Computed values

Q: What does r2SCAN, harmonic give for NaLiMoO4 (P4122) (element: Li)?
A: The r2SCAN frequency of the lowest optical mode at Γ (negative values denote imaginary frequencies) is 68 1/cm, the highest Γ-point phonon frequency without LO-TO splitting (r2SCAN) is 909 1/cm, the lowest wavenumber of the cell-doubling phonons calculated with r2SCAN (negative if imaginary) is 49 1/cm, the phonon ω_min (r2SCAN, negative if imaginary, else 0) is 0 1/cm, the highest phonon frequency calculated with r2SCAN is 922 1/cm and the mode-averaged phonon frequency ω_avg from the r2SCAN meta-GGA is 360 1/cm.

Q: What does r2SCAN, harmonic give for marcasite-type OsP₂ (Pnnm, No. 58)?
A: The r2SCAN frequency of the lowest optical mode at Γ (negative values denote imaginary frequencies) is 157 1/cm, the highest Γ-point phonon frequency without LO-TO splitting (r2SCAN) is 538 1/cm, the lowest wavenumber of the cell-doubling phonons calculated with r2SCAN (negative if imaginary) is 101 1/cm, the phonon ω_min (r2SCAN, negative if imaginary, else 0) is 0 1/cm, the highest phonon frequency calculated with r2SCAN is 538 1/cm and the mode-averaged phonon frequency ω_avg from the r2SCAN meta-GGA is 304 1/cm.